Relaxed structures from a DFT study of one Zr atom on free-standing monolayer 1H-MoS2 with O in place of both S atoms of one column

They can include metastable forms and reference structures, such as a clean host or a free molecule. Learned potentials proposed many of the starting structures, and made any amorphous part.

A slab (Mo27O2S52Zr), relaxed in r2SCAN+rVV10:
82
Lattice="14.2758 8.2421 0 -14.2758 8.2421 0 0 0 17" pbc="T T F"
S -1.596 8.226 6.448
S 1.594 8.226 6.448
S -0.001 10.982 6.442
S -1.564 2.658 6.54
S 1.563 2.659 6.54
S -9.534 5.513 6.509
S -6.364 5.486 6.489
S -3.179 5.466 6.47
S -0.001 5.46 6.467
S 3.177 5.467 6.47
S 6.362 5.486 6.489
S 9.532 5.513 6.509
S -7.98 8.245 6.51
S -4.787 8.23 6.468
S 4.785 8.23 6.467
S 7.978 8.245 6.51
S -9.526 10.964 6.506
S -6.353 10.986 6.486
S -3.192 10.982 6.457
S 3.19 10.982 6.457
S 6.351 10.986 6.486
S 9.524 10.964 6.506
S -1.639 13.757 6.462
S 1.637 13.757 6.462
S -11.205 8.264 6.572
S 11.203 8.264 6.572
O -0.001 16.422 7.2
Mo -4.765 6.401 8.027
Mo -1.587 6.399 8.013
Mo 1.585 6.399 8.013
Mo 4.763 6.401 8.027
Mo -3.184 9.143 8.008
Mo -0.001 9.144 7.996
Mo 3.183 9.143 8.008
Mo -6.36 9.152 8.041
Mo 6.358 9.152 8.041
Mo -7.932 11.898 8.049
Mo -4.759 11.899 8.039
Mo -1.594 11.882 8.004
Mo 1.592 11.882 8.004
Mo 4.757 11.899 8.039
Mo 7.93 11.898 8.05
Mo -0.002 14.512 8.011
Mo -3.177 3.655 8.053
Mo -0.001 3.659 8.063
Mo 3.175 3.655 8.053
Mo -11.104 6.42 8.093
Mo -7.94 6.408 8.059
Mo 7.938 6.408 8.059
Mo 11.102 6.419 8.092
Mo -9.552 9.161 8.091
Mo 9.55 9.161 8.091
Mo -1.499 0.902 8.17
Mo 1.497 0.903 8.17
S -4.762 2.761 9.621
S -1.611 2.792 9.632
S 1.609 2.792 9.632
S 4.76 2.761 9.621
S -6.339 5.493 9.599
S -3.172 5.505 9.583
S -0.001 5.512 9.586
S 3.171 5.505 9.583
S 6.337 5.493 9.599
S -7.936 8.241 9.617
S -4.76 8.233 9.579
S -1.587 8.236 9.557
S 1.585 8.236 9.557
S 4.758 8.233 9.579
S 7.934 8.241 9.617
S -6.341 10.981 9.598
S -3.169 10.961 9.57
S -0.001 10.961 9.555
S 3.167 10.961 9.57
S 6.339 10.981 9.598
S -4.774 13.717 9.619
S 4.772 13.717 9.62
O -0.001 0.599 9.688
S -11.16 8.253 9.683
S 11.158 8.253 9.683
S -1.616 13.693 9.658
S 1.613 13.693 9.659
Zr -0.002 15.395 10.557

A slab (Mo27O2S52Zr, net moment 2 μB), relaxed in r2SCAN+rVV10:
82
Lattice="14.2758 8.2421 0 -14.2758 8.2421 0 0 0 17" pbc="T T F"
S -4.749 2.743 6.165
S -1.559 2.677 6.218
S 1.555 2.678 6.218
S 4.746 2.743 6.165
S -9.537 5.508 6.156
S -6.348 5.498 6.162
S -3.169 5.476 6.171
S 0 5.49 6.189
S 3.168 5.477 6.17
S 6.347 5.498 6.162
S 9.535 5.507 6.156
S -7.96 8.249 6.162
S -4.762 8.241 6.163
S -1.59 8.243 6.164
S 1.588 8.245 6.163
S 4.76 8.242 6.163
S 7.957 8.25 6.163
S -11.182 8.257 6.171
S 11.179 8.257 6.172
S -6.344 10.992 6.157
S -3.16 11.009 6.157
S -0.001 10.998 6.158
S 3.158 11.009 6.157
S 6.341 10.993 6.157
S -1.539 13.789 6.165
S 1.537 13.789 6.165
O -0.001 16.466 6.562
Mo -3.184 3.642 7.737
Mo 3.18 3.643 7.736
Mo -0.003 3.662 7.724
Mo -7.946 6.416 7.713
Mo -4.76 6.407 7.723
Mo -1.605 6.414 7.728
Mo 1.604 6.415 7.726
Mo 4.759 6.407 7.722
Mo 7.945 6.415 7.713
Mo -12.817 9.053 7.737
Mo 12.814 9.052 7.737
Mo -9.551 9.159 7.724
Mo -6.356 9.159 7.713
Mo -3.174 9.174 7.714
Mo -0.001 9.165 7.718
Mo 3.172 9.174 7.714
Mo 6.354 9.16 7.713
Mo 9.548 9.16 7.724
Mo -7.929 11.904 7.716
Mo -4.751 11.916 7.711
Mo -1.571 11.931 7.714
Mo 1.568 11.931 7.714
Mo 4.748 11.917 7.711
Mo 7.926 11.905 7.716
Mo -3.149 14.662 7.717
Mo 3.146 14.663 7.717
Mo -0.001 14.778 7.728
O -0.002 16.447 8.918
S -9.533 5.503 9.269
S -6.357 5.498 9.27
S -3.18 5.483 9.284
S 0 5.532 9.313
S 3.179 5.484 9.284
S 6.355 5.498 9.27
S 9.531 5.502 9.27
S -11.161 8.236 9.28
S -7.951 8.245 9.269
S -4.764 8.25 9.268
S 7.949 8.245 9.27
S 11.158 8.235 9.28
S -1.598 8.26 9.273
S 1.596 8.26 9.273
S 4.762 8.25 9.268
S -9.503 10.983 9.282
S -6.339 10.992 9.266
S -3.163 11.011 9.267
S -0.001 11.002 9.271
S 3.161 11.012 9.267
S 6.336 10.992 9.267
S 9.498 10.983 9.283
S -1.545 13.779 9.273
S 1.543 13.779 9.273
S -1.656 2.642 9.397
S 1.652 2.642 9.398
Zr -0.004 3.646 10.844

A slab (Mo27O2S52Zr, net moment 2 μB), relaxed in r2SCAN+rVV10:
82
Lattice="14.2758 8.2421 0 -14.2758 8.2421 0 0 0 17" pbc="T T F"
S -1.559 2.735 5.917
S 1.556 2.735 5.917
S -4.754 2.764 5.933
S 4.751 2.764 5.934
S -9.529 5.518 5.931
S -6.346 5.517 5.935
S -3.17 5.495 5.938
S -0.001 5.497 5.938
S 3.168 5.495 5.938
S 6.344 5.517 5.935
S 9.527 5.518 5.931
S -11.123 8.248 5.897
S 11.12 8.248 5.897
S -7.941 8.266 5.934
S -4.755 8.266 5.938
S -1.585 8.264 5.938
S 1.583 8.264 5.938
S 4.752 8.266 5.938
S 7.938 8.266 5.934
S -6.342 11.01 5.935
S -3.154 11.033 5.936
S -0.001 11.034 5.937
S 3.151 11.033 5.936
S 6.34 11.01 5.934
S -1.526 13.834 5.938
S 1.524 13.834 5.938
O -0.001 0.032 6.373
Mo -12.731 9.084 7.433
Mo 12.728 9.085 7.432
Mo -6.346 3.682 7.489
Mo -3.174 3.656 7.491
Mo -0.001 3.652 7.481
Mo 3.172 3.656 7.491
Mo 6.344 3.682 7.49
Mo -11.125 6.448 7.481
Mo -7.94 6.434 7.487
Mo -4.756 6.428 7.492
Mo -1.585 6.421 7.491
Mo 1.583 6.421 7.492
Mo 4.754 6.428 7.492
Mo 7.938 6.434 7.487
Mo 11.123 6.448 7.481
Mo -9.54 9.176 7.486
Mo -6.349 9.179 7.491
Mo -3.166 9.192 7.491
Mo -0.001 9.19 7.492
Mo 3.164 9.192 7.491
Mo 6.347 9.179 7.491
Mo 9.538 9.176 7.486
Mo -4.752 11.934 7.488
Mo 4.75 11.933 7.488
Mo -1.567 11.969 7.49
Mo 1.565 11.969 7.49
Mo -0.001 14.845 7.533
S -1.579 2.684 9.036
S 1.576 2.683 9.036
S -4.764 2.759 9.044
S 4.762 2.759 9.044
S -9.534 5.522 9.039
S -6.35 5.517 9.043
S -3.172 5.5 9.043
S -0.001 5.493 9.04
S 3.169 5.5 9.043
S 6.348 5.517 9.044
S 9.532 5.522 9.039
S -11.173 8.254 9.044
S -7.948 8.264 9.043
S -4.755 8.267 9.044
S -1.585 8.265 9.045
S 1.583 8.265 9.045
S 4.753 8.267 9.044
S 7.946 8.264 9.043
S 11.171 8.254 9.044
S -6.34 11.012 9.044
S -3.156 11.036 9.043
S -0.001 11.034 9.047
S 3.154 11.036 9.043
S 6.338 11.012 9.044
S -1.548 13.833 9.047
S 1.546 13.833 9.047
Zr -0.002 0.671 9.941
O -0.003 15.857 11.103

A slab (Mo27O2S52Zr), relaxed in r2SCAN+rVV10:
82
Lattice="14.2758 8.2421 0 -14.2758 8.2421 0 0 0 17" pbc="T T F"
S 4.758 2.754 6.443
S 6.348 5.513 6.447
S -6.333 10.992 6.448
S -4.739 2.756 6.508
S 1.537 2.788 6.46
S -6.346 5.493 6.488
S -3.158 5.453 6.511
S -0.015 5.476 6.509
S 3.163 5.519 6.455
S 9.541 5.514 6.467
S -11.105 8.191 6.465
S -7.925 8.233 6.458
S -4.742 8.226 6.468
S -1.577 8.233 6.488
S 1.579 8.254 6.485
S 4.75 8.276 6.467
S 7.947 8.264 6.47
S 11.187 8.269 6.54
S -3.153 11.001 6.47
S 0.01 11.01 6.505
S 3.14 11.033 6.51
S 6.337 11.014 6.489
S 4.727 13.745 6.511
S -1.527 13.803 6.54
S -1.56 2.651 6.574
S 1.51 13.815 6.572
O 0.049 0.034 7.199
Mo 1.698 0.995 8.011
Mo 3.184 3.686 8.003
Mo 6.35 3.673 7.997
Mo -7.934 6.417 8.04
Mo -4.753 6.403 8.042
Mo 1.585 6.417 8.038
Mo 4.76 6.432 8.007
Mo 7.934 6.419 8.013
Mo -9.503 9.167 8.005
Mo -6.334 9.158 8.009
Mo -3.169 9.16 8.027
Mo -0.001 9.164 8.049
Mo 3.164 9.176 8.04
Mo 6.344 9.171 8.027
Mo -4.756 11.913 8.013
Mo -3.163 3.634 8.092
Mo -6.345 3.669 8.051
Mo -0.013 3.663 8.091
Mo -1.587 6.407 8.059
Mo 11.1 6.415 8.063
Mo 9.517 9.167 8.054
Mo -1.585 11.908 8.053
Mo 1.559 11.934 8.09
Mo 4.749 11.917 8.06
Mo 3.155 14.65 8.094
Mo 12.741 9.089 8.172
Mo -0.039 14.737 8.169
S 4.776 2.765 9.555
S -9.501 5.495 9.621
S -6.346 5.506 9.599
S -3.175 5.494 9.618
S 0.003 5.521 9.619
S 3.194 5.51 9.569
S 6.344 5.501 9.556
S 9.495 5.488 9.586
S -4.758 8.249 9.579
S 1.59 8.246 9.598
S 7.916 8.239 9.583
S 11.047 8.242 9.633
S -7.918 8.264 9.571
S -1.595 8.252 9.599
S 4.76 8.25 9.578
S -6.347 10.996 9.557
S -3.189 10.987 9.583
S -0.018 10.982 9.62
S 3.164 10.996 9.617
S 6.343 10.987 9.6
S 9.499 10.987 9.622
S -1.62 13.695 9.632
S -1.57 2.695 9.684
S 1.606 2.805 9.657
O 13.754 7.942 9.688
S -11.065 8.244 9.661
S 1.541 13.778 9.682
Zr 0.932 0.559 10.557

A slab (Mo27O2S52Zr, net moment 2 μB), relaxed in r2SCAN+rVV10:
82
Lattice="14.2758 8.2421 0 -14.2758 8.2421 0 0 0 17" pbc="T T F"
S -7.675 8.07 6.849
S 1.629 2.959 6.921
S -6.245 5.392 6.932
S 6.28 5.47 6.947
S 0.004 5.627 6.887
S 3.162 5.752 6.857
S 10.857 8.084 6.858
S -10.889 8.208 6.9
S -4.665 8.165 6.94
S 7.824 8.206 6.936
S -1.573 8.277 6.935
S 4.722 8.339 6.936
S 1.559 8.37 6.932
S -6.376 10.926 6.945
S 9.55 10.915 6.946
S -3.214 10.961 6.935
S 6.345 11.004 6.938
S -0.032 11.056 6.943
S 3.134 11.084 6.945
S -4.881 13.648 6.932
S -1.7 13.69 6.935
S -1.501 2.546 7.003
S -3.099 5.405 6.952
S -9.501 5.5 6.965
S -9.573 10.933 6.996
S 1.479 13.856 6.954
O 13.812 8.013 7.275
Zr 0.478 1.128 8.486
Mo -3.112 3.547 8.498
Mo -0.006 3.903 8.497
Mo 3.165 4.112 8.499
Mo -7.797 6.321 8.5
Mo -4.679 6.325 8.499
Mo -11.131 6.432 8.499
Mo 7.841 6.372 8.501
Mo -1.554 6.451 8.499
Mo 4.733 6.516 8.5
Mo 1.569 6.558 8.499
Mo 12.324 8.83 8.498
Mo -9.103 8.859 8.5
Mo -6.246 9.068 8.501
Mo -3.148 9.144 8.501
Mo 9.41 9.068 8.5
Mo -0.019 9.233 8.5
Mo 6.3 9.19 8.5
Mo 3.137 9.257 8.5
Mo -11.277 9.919 8.498
Mo -4.817 11.839 8.501
Mo 7.973 11.84 8.499
Mo -7.946 11.874 8.501
Mo -1.658 11.893 8.501
Mo 4.761 11.928 8.499
Mo 1.535 12.003 8.5
Mo -3.336 14.556 8.501
Mo -0.199 14.661 8.498
O 13.818 8.02 9.714
S -1.501 2.546 9.988
S -3.098 5.404 10.044
S -9.501 5.501 10.034
S -9.574 10.932 10.003
S 1.479 13.858 10.045
S 1.624 2.952 10.071
S -6.245 5.391 10.066
S 6.279 5.47 10.055
S 0.004 5.624 10.109
S 3.16 5.751 10.142
S 10.859 8.086 10.141
S -10.889 8.209 10.096
S -4.665 8.164 10.06
S 7.824 8.207 10.065
S -1.573 8.276 10.064
S 4.722 8.339 10.064
S 1.559 8.369 10.067
S -6.377 10.926 10.057
S 9.552 10.916 10.052
S -3.214 10.961 10.067
S 6.345 11.005 10.061
S -0.031 11.055 10.057
S 3.135 11.084 10.054
S -4.881 13.649 10.07
S -1.698 13.692 10.066
S -7.677 8.069 10.151

A slab (Mo27O2S52Zr), relaxed in r2SCAN+rVV10:
82
Lattice="14.2758 8.2421 0 -14.2758 8.2421 0 0 0 17" pbc="T T F"
S -4.764 2.75 6.442
S -6.354 5.509 6.448
S 6.327 10.989 6.447
S -1.542 2.78 6.462
S 4.734 2.752 6.505
S -9.546 5.511 6.467
S -3.168 5.512 6.457
S 0.008 5.47 6.509
S 3.151 5.45 6.509
S 6.339 5.489 6.485
S -1.585 8.248 6.486
S 1.57 8.229 6.488
S 4.735 8.223 6.467
S 7.916 8.228 6.456
S 11.096 8.186 6.462
S -11.191 8.265 6.539
S -7.952 8.259 6.47
S -4.754 8.27 6.467
S -6.342 11.008 6.488
S -3.145 11.028 6.51
S -0.017 11.007 6.506
S 3.146 10.998 6.47
S -4.734 13.74 6.509
S 1.521 13.8 6.54
S 1.556 2.648 6.572
S -1.516 13.812 6.573
O -0.054 0.03 7.2
Mo -6.356 3.668 7.996
Mo -3.188 3.679 8.004
Mo 6.34 3.665 8.049
Mo -7.94 6.415 8.012
Mo -4.765 6.426 8.008
Mo -1.591 6.412 8.039
Mo 4.747 6.399 8.04
Mo 7.926 6.412 8.038
Mo -6.349 9.166 8.027
Mo -3.169 9.172 8.041
Mo -0.005 9.16 8.049
Mo 3.162 9.156 8.027
Mo 6.327 9.154 8.007
Mo 9.493 9.162 8.004
Mo 12.568 9.226 8.011
Mo 4.749 11.909 8.012
Mo 3.159 3.631 8.09
Mo 0.009 3.657 8.092
Mo -11.106 6.411 8.063
Mo 1.581 6.403 8.059
Mo -9.521 9.163 8.053
Mo -4.756 11.912 8.059
Mo -1.566 11.932 8.091
Mo 1.578 11.905 8.053
Mo -3.164 14.646 8.092
Mo -12.744 9.087 8.17
Mo 0.033 14.735 8.171
S -4.782 2.76 9.554
S -9.501 5.484 9.586
S -6.35 5.496 9.556
S -3.199 5.503 9.57
S -0.009 5.515 9.619
S 3.17 5.49 9.616
S 6.34 5.501 9.597
S 9.493 5.49 9.619
S -11.051 8.239 9.632
S -7.921 8.235 9.583
S -4.765 8.245 9.578
S -1.595 8.241 9.598
S 1.589 8.247 9.599
S 4.751 8.245 9.578
S 7.909 8.259 9.569
S -9.503 10.984 9.62
S -6.349 10.983 9.599
S -3.171 10.992 9.617
S 0.011 10.979 9.621
S 3.183 10.983 9.583
S 6.34 10.992 9.556
S 1.614 13.693 9.632
S 1.57 2.693 9.682
S -1.609 2.791 9.659
O -13.756 7.942 9.688
S 11.05 8.238 9.658
S -1.549 13.778 9.683
Zr 13.332 8.783 10.558

A slab (Mo27O2S52Zr, net moment 2 μB), relaxed in r2SCAN+rVV10:
82
Lattice="14.2758 8.2421 0 -14.2758 8.2421 0 0 0 17" pbc="T T F"
S 3.14 5.785 6.831
S -7.704 8.083 6.831
S 4.753 2.753 6.935
S -6.287 5.412 6.933
S -3.152 5.437 6.944
S 9.438 5.458 6.94
S -4.69 8.184 6.936
S -1.589 8.239 6.936
S 7.872 8.232 6.935
S 10.992 8.178 6.915
S 1.535 8.347 6.933
S 4.735 8.345 6.937
S 9.507 10.938 6.94
S -3.219 10.957 6.935
S -0.058 11.021 6.94
S 6.332 11.002 6.936
S 3.124 11.05 6.944
S -1.705 13.686 6.915
S -1.616 2.634 6.956
S 1.581 2.851 6.955
S -0.024 5.51 6.951
S 6.298 5.509 6.951
S -11.024 8.199 6.955
S -6.364 10.956 6.95
S 4.752 13.722 6.951
S 1.465 13.782 6.956
O 13.901 8.035 7.262
Zr 1.016 0.596 8.499
Mo 3.166 1.837 8.5
Mo -3.182 3.593 8.5
Mo -0.084 3.668 8.5
Mo 6.348 3.674 8.5
Mo 3.145 4.2 8.5
Mo -7.842 6.332 8.5
Mo -4.722 6.35 8.5
Mo -1.594 6.411 8.5
Mo 7.871 6.408 8.5
Mo 11.005 6.363 8.501
Mo 1.555 6.54 8.5
Mo 4.728 6.533 8.5
Mo -9.074 8.879 8.5
Mo 12.538 8.999 8.5
Mo -6.262 9.084 8.5
Mo -3.16 9.133 8.5
Mo 9.453 9.112 8.5
Mo -0.043 9.205 8.5
Mo 3.13 9.234 8.5
Mo 6.321 9.195 8.5
Mo -4.798 11.869 8.5
Mo -1.666 11.886 8.5
Mo 1.513 11.946 8.5
Mo 4.747 11.912 8.5
Mo 7.942 11.858 8.5
Mo -0.221 14.615 8.5
Mo 3.126 14.592 8.5
O 13.902 8.036 9.738
S -1.616 2.634 10.044
S 1.58 2.851 10.045
S -0.024 5.51 10.048
S -11.025 8.199 10.045
S 4.752 13.722 10.048
S 1.466 13.782 10.044
S 4.753 2.753 10.066
S -6.287 5.412 10.067
S -3.152 5.436 10.055
S 6.298 5.509 10.05
S 9.438 5.458 10.061
S -4.69 8.184 10.064
S -1.589 8.239 10.064
S 7.872 8.232 10.066
S 10.992 8.179 10.085
S 1.535 8.347 10.067
S 4.734 8.345 10.064
S 9.508 10.938 10.061
S -6.364 10.956 10.05
S -3.218 10.957 10.065
S -0.058 11.021 10.061
S 6.332 11.003 10.065
S 3.124 11.051 10.055
S -1.705 13.686 10.085
S 3.14 5.785 10.169
S -7.704 8.083 10.169

A slab (Mo27O2S52Zr, net moment 2 μB), relaxed in r2SCAN+rVV10:
82
Lattice="14.2758 8.2421 0 -14.2758 8.2421 0 0 0 17" pbc="T T F"
S -3.146 5.778 6.831
S 7.698 8.077 6.831
S -4.76 2.747 6.935
S 3.145 5.43 6.944
S 6.28 5.406 6.932
S -9.445 5.453 6.939
S -6.305 5.503 6.95
S -10.999 8.173 6.915
S -7.879 8.226 6.934
S 1.582 8.233 6.935
S 4.683 8.178 6.936
S -4.741 8.339 6.936
S -1.542 8.341 6.933
S -9.515 10.932 6.939
S -6.339 10.997 6.935
S -3.131 11.045 6.944
S 0.051 11.015 6.939
S 3.211 10.952 6.934
S 6.357 10.95 6.95
S 1.698 13.681 6.915
S 1.608 2.628 6.957
S -1.587 2.844 6.956
S 0.017 5.503 6.952
S 11.019 8.194 6.956
S -4.758 13.717 6.952
S -1.472 13.777 6.957
O -13.909 8.03 7.264
Zr -1.023 0.59 8.503
Mo -3.174 1.832 8.502
Mo 3.175 3.587 8.5
Mo -6.355 3.668 8.5
Mo 0.077 3.662 8.501
Mo -3.151 4.195 8.501
Mo 4.715 6.344 8.499
Mo 7.835 6.326 8.5
Mo -11.012 6.357 8.5
Mo -7.878 6.403 8.499
Mo 1.587 6.405 8.5
Mo -4.735 6.527 8.5
Mo -1.562 6.535 8.5
Mo 9.067 8.873 8.5
Mo -12.545 8.993 8.501
Mo -9.459 9.106 8.5
Mo 3.153 9.127 8.499
Mo 6.255 9.078 8.499
Mo -6.328 9.189 8.499
Mo -3.137 9.228 8.5
Mo 0.037 9.199 8.5
Mo -7.949 11.852 8.5
Mo -4.754 11.906 8.5
Mo -1.52 11.94 8.5
Mo 1.659 11.88 8.5
Mo 4.791 11.863 8.499
Mo -3.133 14.586 8.501
Mo 0.215 14.609 8.501
O -13.907 8.029 9.739
S 1.609 2.628 10.045
S -1.588 2.846 10.047
S -6.305 5.503 10.049
S 0.017 5.505 10.049
S 11.017 8.193 10.046
S 6.357 10.95 10.049
S -4.759 13.716 10.049
S -1.472 13.776 10.045
S -4.761 2.748 10.066
S 3.145 5.431 10.055
S 6.28 5.406 10.067
S -9.445 5.452 10.06
S -10.998 8.172 10.085
S -7.879 8.226 10.065
S 1.583 8.233 10.064
S 4.683 8.178 10.063
S -4.742 8.339 10.063
S -1.542 8.341 10.067
S -9.514 10.932 10.06
S -6.339 10.996 10.064
S -3.131 11.044 10.055
S 0.051 11.015 10.06
S 3.212 10.951 10.064
S 1.699 13.68 10.085
S -3.147 5.779 10.169
S 7.697 8.077 10.169
